1. tetragonal ordered In₀.₂₅Ga₀.₇₅Sb (P-4m2), neutral interstitial In, 32-site supercell, all Δμ = 0 relative to the elemental phases: MACE-MPA-0 (machine-learned potential) formation energy 1.32 eV
2. MnFeNi (I4mm), neutral Ni-on-Mn antisite, 54-atom cell, from the pure elements: r²SCAN (remark: doubtful: it includes the strain energy of another functional's geometry) formation energy -0.57 eV
3. trigonal ordered Ga₀.₅Al₀.₅N (P3m1), neutral interstitial Ga, 36-site supercell, all Δμ = 0 relative to the elemental phases: PW91 (remark: doubtful: it includes the strain energy of another functional's geometry) formation energy 9.35 eV
4. monoclinic Ge₅Sn (P2/m), neutral missing Sn atom, 24-atom simulation cell, Ge-rich chemical potentials: MACE-MPA-0 (machine-learned potential) formation energy 1.80 eV
5. tetragonal Ni₃Zn₂Al (P4/mmm), neutral antisite Zn on the Al sublattice, 24-site supercell, all Δμ = 0 relative to the elemental phases: GGA-PBE formation energy 0.87 eV
6. NbMoGe4 (Pmc21), neutral Mo vacancy, 24-atom cell, from the pure elements: rSCAN (remark: doubtful: it includes the strain energy of another functional's geometry) formation energy 2.63 eV
7. rhombohedral Sc₂Se₂Te (R3m), neutral missing Se atom (6-fold site), -1% biaxial (0001) strain, 35-atom supercell, elemental reference states: MACE-MPA-0+D3(BJ) (machine-learned potential) formation energy 4.22 eV
8. rhombohedral In₃GaPAs₃ (R3m), neutral missing P atom, 32-site supercell, all Δμ = 0 relative to the elemental phases: MACE-MPA-0+D3(BJ) (machine-learned potential) formation energy 1.81 eV
9. hexagonal titanium aluminide (P-6m2), neutral missing Al atom, 36-atom simulation cell, Ti-rich chemical potentials: r²SCAN formation energy 2.08 eV
10. NaLi3S2 (Fd-3m), neutral O interstitial, 24-atom cell, from the pure elements: GGA-PBEsol (remark: doubtful: it includes the strain energy of another functional's geometry) formation energy 0.47 eV
11. rhombohedral MgZn₅O₆ (R3), neutral missing Zn atom (site 1 of 3), 24-site supercell, all Δμ = 0 relative to the elemental phases: MACE-MPA-0 (machine-learned potential) formation energy 4.87 eV
12. cubic BaSrHfTiO₆ (F-43m), neutral missing Ba atom, 40-site supercell, all Δμ = 0 relative to the elemental phases: SevenNet-l3i5 (machine-learned potential) formation energy 8.00 eV
13. Sc3Au3Ga8 (C2/m), neutral Au vacancy (10-fold site), 28-atom cell, from the pure elements: LDA (remark: doubtful: it includes the strain energy of another functional's geometry) formation energy 0.96 eV
14. tetragonal potassium tetrachloroplatinate (P4/mmm), neutral missing Cl atom, 28-site supercell, all Δμ = 0 relative to the elemental phases: r2SCAN+D3(BJ)-ATM formation energy 3.20 eV
15. tetragonal ordered GaP₀.₅Sb₀.₅ (P-4m2), neutral missing Sb atom, +1% biaxial (001) strain, 32-atom supercell, elemental reference states: GGA-PBEsol formation energy 1.99 eV
16. hexagonal CrNb₃S₆ (P6₃22), neutral antisite Cr on the Nb sublattice (site 2 of 2), 40-site supercell, all Δμ = 0 relative to the elemental phases: GGA-PBEsol formation energy 2.12 eV
17. Ga3AlPAs3 (Pm), neutral Ga-on-P antisite, 32-atom cell, from the pure elements: PBE+D3(BJ) (remark: doubtful: it includes the strain energy of another functional's geometry) formation energy 2.64 eV
18. orthorhombic Hf₂N₂S (Immm), neutral interstitial N, 25-site supercell, all Δμ = 0 relative to the elemental phases: GGA-PBEsol (remark: doubtful) formation energy 2.23 eV
19. trigonal HfZrSe₃Te (P3m1), neutral antisite Hf on the Zr sublattice, 24-site supercell, all Δμ = 0 relative to the elemental phases: PET-OMAD-S (machine-learned potential) (remark: doubtful: it includes the strain energy of another functional's geometry) formation energy 0.10 eV
20. G-phase V₆Ni₁₆Si₇, neutral antisite Ni on the Si sublattice (site 2 of 2), 29-site supercell, all Δμ = 0 relative to the elemental phases: PET-OMat-S (machine-learned potential) formation energy 2.87 eV
21. rutile vanadium dioxide (P4₂/mnm), neutral N interstitial, 24-atom simulation cell, O-rich chemical potentials: GGA-PBEsol formation energy 3.63 eV
22. alpha′-Ag₃In (Pm-3m), neutral missing In atom, 32-atom simulation cell, Ag-rich chemical potentials: PBE+D4 (remark: doubtful: it includes the strain energy of another functional's geometry) formation energy 1.13 eV
23. hexagonal LuThAl₆ (P-6m2), neutral C interstitial, 24-site supercell, all Δμ = 0 relative to the elemental phases: LDA (remark: doubtful: it includes the strain energy of another functional's geometry) formation energy 1.05 eV
24. rhombohedral magnesium germanium nitride (R-3m), neutral missing Mg atom, 28-site supercell, all Δμ = 0 relative to the elemental phases: GGA-PBE (remark: doubtful: it includes the strain energy of another functional's geometry) formation energy 4.89 eV
25. TiPt3SSe7 (Pm), neutral Ti-on-Se antisite (site 7 of 7), 24-atom cell, from the pure elements: PBE+D3(BJ) formation energy 0.88 eV
26. Sn3SSeTe (P3m1), neutral Se interstitial, 24-atom cell, from the pure elements: WC formation energy 2.26 eV
27. LiRh (P-6m2), neutral Li vacancy, 36-atom cell, Li-rich: PET-MAD-S 1.6 (machine-learned potential) formation energy 1.53 eV
28. hexagonal WMoSe₂Te₂ (P-6m2), neutral antisite W on the Mo sublattice, 24-site supercell, all Δμ = 0 relative to the elemental phases: rVV10 formation energy 0.61 eV
29. monoclinic In₄Ga₃As₇ (Cm), neutral missing In atom (site 2 of 4), 42-site supercell, all Δμ = 0 relative to the elemental phases: GGA-PBEsol formation energy 2.88 eV
30. monoclinic ordered Ge₀.₂Si₀.₈ (Cm), neutral missing Si atom (site 4 of 8), 30-atom simulation cell, Ge-rich chemical potentials: SevenNet-0 (machine-learned potential) formation energy 1.43 eV
31. rhombohedral Be₂Zn₃S₄Se (R3m), neutral missing S atom (site 4 of 4), 40-site supercell, all Δμ = 0 relative to the elemental phases: SevenNet-l3i5 (machine-learned potential) formation energy 3.72 eV
32. orthorhombic MoReS₂Te₂ (Imm2), neutral missing S atom (next to 2 Mo and 1 Re), 24-site supercell, all Δμ = 0 relative to the elemental phases: r²SCAN formation energy 3.87 eV